Calculated properties

Crystal  Case  Theory  Remark  Soft-mode share of the b-axis lattice permittivity  Proportion of the ionic dielectric response along c arising from the soft phonon
rock-salt MgO supercell with 3 of its 16 Mg atoms replaced by Be  stress-free monoclinic Cm phase, most stable ordering found, pseudocubic frame with a ≤ b ≤ c  DFT-LDA  the same calculation in r2SCAN+rVV10 missed its lab check  0.13  0.13